DFT results

amorphous In-Ga-Zn oxide (In:Ga:Zn = 1:3:6), O atom (bonded to 1 Ga and 3 Zn; 3.80 Å from the defect) at interstitial H (charge +1; as a hydroxyl; nearest metals Zn at 2.4 Å, Zn at 2.5 Å, Zn at 2.5 Å, Zn at 2.6 Å and Ga at 2.8 Å) | HSE06 on r²SCAN geometries (remark: such values missed their lab check; a learned potential made the glass) | electric quadrupole coupling constant C_Q of the O-17 nucleus 2.67 MHz
amorphous Ga2O3, O atom (bonded to 3 Ga; 2.50 Å from the defect) at an O vacancy holding one H (charge -1; as H on metal; the missing O was bonded to 4 Ga; nearest metals Ga at 1.2 Å, Ga at 1.5 Å, Ga at 3.2 Å, Ga at 3.4 Å and Ga at 3.4 Å) | LAK on r²SCAN geometries (remark: such values missed their lab check; a learned potential made the glass; metals trap two of the electrons, and in HSE06 such forms are almost never as stable as charge +1) | electric quadrupole coupling constant C_Q of the O-17 nucleus 5.48 MHz
amorphous InGaZnO4 of low density (5.53 g/cm³), O atom (bonded to 2 In and 1 Ga at 1.87 to 2.10 Å), defect-free, quenched sample 2 | HSE06 on r²SCAN geometries (remark: such values missed their lab check; a learned potential made the glass) | electric quadrupole coupling constant C_Q of the O-17 nucleus 3.66 MHz
amorphous mixed oxide of indium, gallium and zinc in the atomic proportions 4:2:3, O atom (bonded to 1 In, 1 Ga and 2 Zn at 1.87 to 2.20 Å), undefected host, quenched structure no. 4 | r²SCAN with semicore states (remark: such values missed their lab check; a learned potential made the glass; the sign means little, as η is near 1) | electric quadrupole coupling constant C_Q of the O-17 nucleus -2.14 MHz
amorphous In-Zn mixed oxide with a molar In-to-Zn ratio of 5:1, O atom (bonded to 4 In at 2.19 to 2.27 Å), undefected host, quenched structure no. 1 | LAK on r²SCAN geometries (remark: such values missed their lab check; a learned potential made the glass) | electric quadrupole coupling constant C_Q of the O-17 nucleus 1.09 MHz
amorphous mixed oxide of indium, gallium and zinc in the atomic proportions 1:3:2, O atom (bonded to 1 In, 1 Ga and 1 Zn at 1.85 to 2.14 Å), undefected host, quenched structure no. 1 | r2SCAN (remark: such values missed their lab check; a learned potential made the glass) | electric quadrupole coupling constant C_Q of the O-17 nucleus 4.74 MHz | EFG tensor asymmetry 0.77
amorphous In-Ga oxide (In:Ga = 1:1), O atom (bonded to 2 In and 2 Ga at 1.86 to 2.37 Å), defect-free, quenched sample 4 | r²SCAN with semicore states (remark: such values missed their lab check; a learned potential made the glass) | electric quadrupole coupling constant C_Q of the O-17 nucleus 3.08 MHz
amorphous mixed oxide of indium, gallium and zinc in the atomic proportions 1:2:1, O atom (of a hydroxyl; neighbours Ga at 1.93 Å (which has 5 O), In at 2.33 Å (4 O); H at 0.975 Å; 0.98 Å from the defect) at interstitial H (charge -1; as a hydroxyl; nearest metals Ga at 2.5 Å, Ga at 2.6 Å, Zn at 2.6 Å, In at 2.8 Å and Ga at 2.8 Å) | HSE06 on r²SCAN geometries (remark: such values missed their lab check; a learned potential made the glass; it may ionize in a larger cell; metals trap two of the electrons, and in HSE06 such forms are almost never as stable as charge +1) | electric quadrupole coupling constant C_Q of the O-17 nucleus -6.32 MHz | EFG tensor asymmetry 0.54
amorphous In-Zn mixed oxide with a molar In-to-Zn ratio of 2:1, O atom (bonded to 2 In and 1 Zn; 3.57 Å from the defect) at an O vacancy holding one H (charge +1; as H on metal; the missing O was bonded to 4 In; nearest metals In at 2.1 Å, In at 2.2 Å, In at 2.6 Å, In at 3.0 Å and In at 3.5 Å) | r2SCAN (remark: such values missed their lab check; a learned potential made the glass) | electric quadrupole coupling constant C_Q of the O-17 nucleus 5.22 MHz | EFG tensor asymmetry 0.06
amorphous mixed oxide of indium, gallium and zinc in the atomic proportions 4:1:1, O atom (bonded to 3 In and 1 Ga; 3.12 Å from the defect) at interstitial H (charge -1; as a hydroxyl; nearest metals Ga at 2.5 Å, In at 2.6 Å, In at 2.7 Å, Ga at 2.8 Å and In at 3.1 Å) | LAK on r²SCAN geometries (remark: such values missed their lab check; a learned potential made the glass; metals trap two of the electrons, and in HSE06 such forms are almost never as stable as charge +1; includes a lasting rearrangement of the glass) | electric quadrupole coupling constant C_Q of the O-17 nucleus -1.40 MHz
amorphous Ga-Zn oxide (Ga:Zn = 1:1), O atom (bonded to 2 Ga; to 2 Ga and 1 Zn without the defect; 1.69 Å from the defect) at interstitial H (charge -1; as a hydroxyl; nearest metals Zn at 2.3 Å, Ga at 2.3 Å, Ga at 2.5 Å, Ga at 3.2 Å and Zn at 3.3 Å) | r2SCAN (remark: such values missed their lab check; a learned potential made the glass; it may ionize in a larger cell; metals trap two of the electrons, and in HSE06 such forms are almost never as stable as charge +1; includes a lasting rearrangement of the glass; the sign means little, as η is near 1) | electric quadrupole coupling constant C_Q of the O-17 nucleus -3.95 MHz | EFG tensor asymmetry 0.91
amorphous mixed oxide of indium, gallium and zinc in the atomic proportions 2:2:1, O atom (bonded to 2 In and 2 Ga; 3.33 Å from the defect) at interstitial H (charge -1; as a hydroxyl; nearest metals Ga at 2.4 Å, Zn at 2.6 Å, Zn at 2.6 Å, In at 2.8 Å and Ga at 2.9 Å) | LAK on r²SCAN geometries (remark: such values missed their lab check; a learned potential made the glass; it may ionize in a larger cell; metals trap two of the electrons, and in HSE06 such forms are almost never as stable as charge +1) | electric quadrupole coupling constant C_Q of the O-17 nucleus -2.10 MHz
amorphous In-Ga-Zn oxide (In:Ga:Zn = 1:1:4), O atom (bonded to 1 In, 1 Ga and 2 Zn; 3.23 Å from the defect) at an O vacancy holding one H (charge +1; as H on metal; the missing O was bonded to 1 In and 3 Zn; nearest metals Zn at 1.9 Å, Zn at 1.9 Å, Zn at 1.9 Å, In at 2.4 Å and Zn at 3.4 Å) | LAK on r²SCAN geometries (remark: such values missed their lab check; a learned potential made the glass) | electric quadrupole coupling constant C_Q of the O-17 nucleus 4.01 MHz
amorphous In-Ga-Zn oxide (In:Ga:Zn = 5:1:6), O atom (bonded to 1 Ga and 2 Zn; to 1 In, 1 Ga and 2 Zn without the defect; 2.92 Å from the defect) at an O vacancy (charge +2; the missing O was bonded to 1 In, 1 Ga and 1 Zn; nearest metals Zn at 2.4 Å, Ga at 2.7 Å, In at 2.8 Å, Zn at 3.2 Å and Zn at 3.3 Å) | HSE06 on r²SCAN geometries (remark: such values missed their lab check; a learned potential made the glass) | electric quadrupole coupling constant C_Q of the O-17 nucleus 4.15 MHz
amorphous mixed oxide of indium, gallium and zinc in the atomic proportions 1:4:1, O atom (bonded to 1 In and 2 Ga; 3.56 Å from the defect) at an O vacancy holding two H (charge +2; as one H on metal and a hydroxyl; the missing O was bonded to 3 Ga; nearest metals Ga at 1.8 Å, Ga at 2.4 Å, Ga at 2.8 Å, Ga at 2.9 Å and Ga at 3.1 Å) | HSE06 on r²SCAN geometries (remark: such values missed their lab check; a learned potential made the glass) | electric quadrupole coupling constant C_Q of the O-17 nucleus 3.75 MHz
amorphous mixed oxide of indium, gallium and zinc in the atomic proportions 5:1:3, O atom (bonded to 3 In and 1 Zn; to 3 In without the defect; 3.58 Å from the defect) at an O vacancy holding two H (charge 0; as two H on metals; the missing O was bonded to 3 In and 1 Zn; nearest metals In at 2.0 Å, In at 2.5 Å, Zn at 2.5 Å, In at 2.7 Å and In at 2.8 Å) | HSE06 on r²SCAN geometries (remark: such values missed their lab check; a learned potential made the glass; includes a lasting rearrangement of the glass; the sign means little, as η is near 1) | electric quadrupole coupling constant C_Q of the O-17 nucleus 4.01 MHz
amorphous In-Zn oxide (In:Zn = 1:5), O atom (bonded to 4 Zn; 2.99 Å from the defect) at an O vacancy holding one H (charge +1; as H on metal; the missing O was bonded to 4 Zn; nearest metals Zn at 1.9 Å, Zn at 2.0 Å, Zn at 2.0 Å, Zn at 2.8 Å and Zn at 3.1 Å) | r2SCAN (remark: such values missed their lab check; a learned potential made the glass) | electric quadrupole coupling constant C_Q of the O-17 nucleus 2.37 MHz | EFG tensor asymmetry 0.89
amorphous In-Ga-Zn oxide (In:Ga:Zn = 2:1:1), O atom (bonded to 2 In, 1 Ga and 1 Zn; 3.58 Å from the defect) at an O vacancy holding one H (charge -1; as H on metal; the missing O was bonded to 3 In and 1 Zn; nearest metals Zn at 1.9 Å, In at 2.2 Å, In at 2.2 Å, In at 2.8 Å and Zn at 3.5 Å) | LAK on r²SCAN geometries (remark: such values missed their lab check; a learned potential made the glass; it may ionize in a larger cell; metals trap two of the electrons, and in HSE06 such forms are almost never as stable as charge +1) | electric quadrupole coupling constant C_Q of the O-17 nucleus 1.81 MHz
amorphous mixed oxide of indium, gallium and zinc in the atomic proportions 3:1:2, O atom (bonded to 1 In, 1 Ga and 1 Zn; 3.17 Å from the defect) at an O vacancy (charge +2; the missing O was bonded to 3 In and 1 Zn; nearest metals In at 2.4 Å, In at 2.5 Å, In at 2.6 Å, Zn at 2.8 Å and In at 3.5 Å) | LAK on r²SCAN geometries (remark: such values missed their lab check; a learned potential made the glass) | electric quadrupole coupling constant C_Q of the O-17 nucleus -3.30 MHz
amorphous mixed oxide of indium, gallium and zinc in the atomic proportions 2:3:1, O atom (bonded to 1 In, 1 Ga and 1 Zn; 3.05 Å from the defect) at an O vacancy (charge +2; the missing O was bonded to 2 In, 1 Ga and 1 Zn; nearest metals Ga at 1.7 Å, Zn at 2.1 Å, In at 2.4 Å, In at 2.5 Å and In at 3.5 Å) | HSE06 on r²SCAN geometries (remark: such values missed their lab check; a learned potential made the glass; includes a lasting rearrangement of the glass) | electric quadrupole coupling constant C_Q of the O-17 nucleus 5.20 MHz
amorphous mixed oxide of indium, gallium and zinc in the atomic proportions 3:1:1, O atom (bonded to 2 In and 2 Zn at 1.95 to 2.18 Å), undefected host, quenched structure no. 3 | LAK on r²SCAN geometries (remark: such values missed their lab check; a learned potential made the glass) | electric quadrupole coupling constant C_Q of the O-17 nucleus -1.99 MHz
amorphous In-Ga oxide (In:Ga = 2:1), O atom (bonded to 4 In; 3.52 Å from the defect) at an O vacancy (charge +2; the missing O was bonded to 3 In and 1 Ga; nearest metals Ga at 2.1 Å, In at 2.2 Å, In at 2.6 Å, In at 2.6 Å and Ga at 3.3 Å) | HSE06 on r²SCAN geometries (remark: such values missed their lab check; a learned potential made the glass) | electric quadrupole coupling constant C_Q of the O-17 nucleus 3.01 MHz
amorphous Ga-Zn mixed oxide with a molar Ga-to-Zn ratio of 1:2, O atom (bonded to 4 Zn; 3.34 Å from the defect) at an O vacancy (charge +2; the missing O was bonded to 1 Ga and 3 Zn; nearest metals Ga at 2.1 Å, Zn at 2.2 Å, Zn at 2.4 Å, Zn at 3.1 Å and Zn at 3.1 Å) | r2SCAN (remark: such values missed their lab check; a learned potential made the glass) | electric quadrupole coupling constant C_Q of the O-17 nucleus 3.42 MHz | EFG tensor asymmetry 0.60
amorphous Ga-Zn mixed oxide with a molar Ga-to-Zn ratio of 5:1, O atom (bonded to 2 Ga and 1 Zn; 2.70 Å from the defect) at interstitial H (charge -1; as H on metal; nearest metals Ga at 1.6 Å, Ga at 2.5 Å, Ga at 2.8 Å, Ga at 3.0 Å and Ga at 3.3 Å) | LAK on r²SCAN geometries (remark: such values missed their lab check; a learned potential made the glass; usually not the lowest form at this charge) | electric quadrupole coupling constant C_Q of the O-17 nucleus 6.04 MHz